optB88-vdW run on trigonal TaNb3S4Se4 (P3m1, no. 156), vanadium on the Nb site (site 2 of 3), sublattice concentration 1/9 finished: net spin moment of the cell = 1.495 μB, largest spin moment on one atom = 0.879 μB
PBE+D3(BJ) run on Mg5Cd2O7 (C2/m), neutral O vacancy (site 3 of 4), 42-atom cell, from the pure elements (remark: doubtful: it includes the strain energy of another functional's geometry) finished: formation energy = 5.37 eV
PET-OMAD-S+D3(BJ) (machine-learned potential) run on triclinic Cu2ZnSnSe2S2 (P1, no. 1) finished: formation energy = -0.42 eV per atom
DFT-PBEsol run on rhombohedral Ru-Cu compound RuCu (R-3m, no. 166), (10-10)-oriented surface, d_slab = 6.0 Å finished: work function = 4.78 eV